[B1WC] Mg₃BiClI₂ (Pm, #6): computed energy band gap = 1.45 eV